Simulation summary

Crystal	Space group	Case	Theory	Remark	Formation enthalpy [eV]
TiMoPd6	Pmm2	neutral Pd vacancy (site 3 of 4), 32-atom cell, from the pure elements	HSE06	doubtful: it includes the strain energy of another functional's geometry	2.12
Ba4ScBi3O12	Im-3m	neutral Sc-on-Bi antisite, 40-atom cell, from the pure elements	HSE06	doubtful: it includes the strain energy of another functional's geometry	-7.42
tetragonal Ta$_{2}$W$_{2}$Ru	I4/mmm, no. 139	neutral W-site vacancy, 25-atom supercell, referenced to the pure elements	SevenNet-l3i5 (machine-learned potential)	-	1.92
Au3In	Pm-3m	neutral Au interstitial, 32-atom cell, Au-rich	PBEsol	doubtful	1.84
tetragonal CaRuB	P4/nmm, no. 129	neutral native Ru interstitial, 24-atom supercell, referenced to the pure elements	r2SCAN	-	1.13
orthorhombic KCuHfS$_{3}$	Cmcm, no. 63	neutral Hf-on-Cu antisite, 36-atom supercell, referenced to the pure elements	r2SCAN	-	0.76
trigonal InAl$_{5}$P$_{4}$Sb$_{2}$	P3m1, no. 156	neutral Al-on-Sb antisite (next to 1 Al and 3 In), 48-atom supercell, referenced to the pure elements	LDA	doubtful: it includes the strain energy of another functional's geometry	0.40
tetragonal La$_{2}$PtZn$_{3}$Ga$_{4}$	P$\bar{4}$m2, no. 115	neutral Ga-site vacancy (site 2 of 3), 40-atom supercell, referenced to the pure elements	HSE06	doubtful: it includes the strain energy of another functional's geometry	1.57
MgMoPt6	P4/mmm	neutral Mg-on-Pt antisite (next to 4 Mo and 8 Pt), 32-atom cell, from the pure elements	HSE06	doubtful: it includes the strain energy of another functional's geometry	-0.46
tetragonal Ca$_{2}$Pt$_{7}$ZnP$_{3}$	I$\bar{4}$m2, no. 119	neutral P-site vacancy (4-fold site), 26-atom supercell, referenced to the pure elements	PET-OMAD-S (machine-learned potential)	-	3.07
HfSn3S6Se2	Pm	neutral Sn vacancy (next to 6 S), 24-atom cell, from the pure elements	PET-OMat-S+D3(BJ) (machine-learned potential)	-	3.53
rhombohedral HfTiN$_{2}$	R3m, no. 160	neutral interstitial B atom, 28-atom supercell, referenced to the pure elements	PBEsol	-	1.53